{"compound": "α-quartz SiO2", "space_group": "P3_221", "system": "F–H defect pair (F_{O}–H_{i}), net charge 0 e", "method": "r²SCAN", "Q_Si (Bader, single atom at r = 0.7 Å from the defect centre) [e]": 3.10, "Q_O (Bader, single atom at r = 1.4 Å from the defect centre) [e]": -1.62, "Q_O (Bader, single atom at r = 1.6 Å from the defect centre) [e]": -1.60, "Q_O (Bader, single atom at r = 1.7 Å from the defect centre) [e]": -1.61, "Q_Si (Bader, single atom at r = 3.0 Å from the defect centre) [e]": 3.23, "Q_Si (Bader, single atom at r = 3.2 Å from the defect centre) [e]": 3.23}
{"compound": "(2×1)-reconstructed Si(100) surface with each dimer atom capped by one F", "system": "surface Si atom (bonded to H and 3 Si; 1.5 Å below the adsorbate-free surface's top heavy atom) beside reacted SiHMe3 (split into C3H9FSi (with F from the slab, with no bond to the surface) and H (on Si)), 0.85 nm⁻² coverage", "method": "r2SCAN on r2SCAN+rVV10 geometries", "remark": "other products may be lower", "Si Bader charge (ground state) [e]": 0.74, "final-state Bader charge of Si, including the core-hole charge [e]": -0.68}